Computed values

| Compound | Symmetry | Theory | Shear modulus [GPa] | Young's modulus [GPa] |
|---|---|---|---|---|
| tetragonal Fe₅Ga₃ | I4/mmm | r2SCAN | 64 | 167 |
| tetragonal CaFe₄Si₄Y | P4/mmm | r2SCAN | 65 | 164 |
| rhombohedral Hg₃P₂ | R3̄m | r2SCAN+rVV10 | 5 | 14 |
| tetragonal Al₂Co₄HfMo | P4/mmm | r2SCAN | 109 | 275 |
| tetragonal AsFeNTh | P4/nmm | r2SCAN | 50 | 126 |
| NbS | P-6m2 | r2SCAN | 106 | 269 |
| trigonal AgHgSbSnSr₂ | P3m1 | r2SCAN+rVV10 | 29 | 71 |
| orthorhombic AgFKNO₃ | P2₁2₁2₁ | r2SCAN | 7 | 20 |
| trigonal Al₂Mn₆NbTi₃ | P3m1 | r2SCAN | 82 | 185 |
| tetragonal B₂Mg₂Rh₅Zn | P4/mbm | r2SCAN | 93 | 240 |
| triclinic Cr₂Gd₄MgMnO₁₂ | P1̄ | r2SCAN+U | 99 | 253 |
| rhombohedral MgO₈Si₂V₃ | R3̄m | r2SCAN+U | 112 | 284 |
| cubic Be₈FePd₇ | Fd3̄m | r2SCAN | 96.1 | 244 |
| monoclinic CdCo₂S₃ | Cc | r2SCAN | 27 | 72 |
| trigonal Cs₂₀I₁₄P₆S | P3̄ | r2SCAN | 4 | 10 |
| GdIrSi | P213 | r2SCAN | 15 | 44 |
| monoclinic FeO₁₀ScZn₇ | Pm | r2SCAN+U | 48 | 131 |
| Sr2CoRh2 | P-3m1 | r2SCAN | 18 | 46 |
| cubic AlRe₂Ta | Fm3̄m | r2SCAN | 109 | 287 |
| Li8Mn3Ge4O15 | Cm | r2SCAN+U | 37 | 96 |
| tetragonal AlDy₂InLa₂Mg₂ | P4̄m2 | r2SCAN | 29 | 74 |
| orthorhombic Au₃Ba₄Ra₂Sb₃ | Amm2 | r2SCAN+rVV10 | 15 | 38 |
| rhombohedral Be₄C₃Si | R3̄m | r2SCAN | 197 | 457 |
| triclinic Nb₂O₈Ta | P1̄ | r2SCAN | 62 | 167 |
| orthorhombic FeLiN | Pmn2₁ | LDA | 81 | 198 |
| trigonal SSb₂Se₂ | P3̄m1 | r2SCAN+rVV10 | 18 | 47 |
| FeSi-type CrGe | - | PBEsol | 101 | 253 |
| Cd17Br32 | R-3 | r2SCAN+rVV10 | 10 | 28 |
| triclinic Li₄NbO₅ | P1̄ | r2SCAN | 53 | 132 |
| Pd8Be7 | Pm-3m | r2SCAN | 83.5 | 217 |
| tetragonal Cr₇Ge | P4̄m2 | r2SCAN | 99.6 | 215 |
| ZnMn2UO6 | R3 | r2SCAN+U+rVV10 | 42 | 116 |